Computed values

clean (0001)-oriented α-Al2O3 surface, surface O atom (bonded to 3 Al, and to Al of the adsorbate; 0.2 Å below the adsorbate-free surface's top heavy atom; one of 3 alike) beside intact adsorbed AlMe2(OiPr), surface coverage 0.73 nm⁻² by r2SCAN+rVV10 (remark: at best metastable, as a reacted form is lower) → smallest bond length d(O–Al) 1.78 Å, largest bonded O–Al distance 2.01 Å, distance from surface O to the bonded Al atom of the adsorbate 1.91 Å